Computed values

Compound	System	Functional	Remark	Result
a-SiO<sub>2</sub> (4.1 OH/nm²)	band of the torsion of OH bonded to Si (one mode per cell) at the reacting site before the step O-H* + SiMe2(NMe2)2 → O-SiMe(NMe2)2* + CH4, in-plane cell area of 1.5 nm²	r2SCAN+rVV10	such values missed their lab check in r2SCAN+rVV10; one small patch, and a learned potential made the glass; less sure, as it couples to atoms that were held	harmonic vibrational frequency 504 1/cm; harmonic frequency with H replaced by D 365 1/cm
the gas-phase dissociation GaH(NMe2) → GaH + NMe2	-	r2SCAN-D4//ωB97X-D3(BJ)	not checked against measurements	BDE at 0 K 1.69 eV